DFT results

[DFT-r2SCAN] SrMg₂As₂ (space group P3̄m1): formation energy = -1.16 eV/atom